Computed values

Formula; Case; Theory; Remark; Energy of adsorption of the unreacted species (exothermic taken as negative) [eV]; Reaction energy with reactants and products at infinite separation [eV]; Final-state energy with the by-product desorbed, referenced to the isolated reactants (best site found) [eV]; ΔE_rxn from separated reactants to products still adsorbed on the surface [eV]
α-cristobalite SiO2(101) with 4.9 single silanols per nm²; "reaction O-AlMe2* + H2 → O-AlHMe* + CH4 (co-reactant's ligand exchange; following O-H* + AlMe3 → O-AlMe2* + CH4; the grafted Al is bonded to one O and one OH of the surface), 1.63 nm² cell"; rev-vdW-DF2//r2SCAN+rVV10; not checked against measurements; -0.08; -0.17; -0.34; 0.30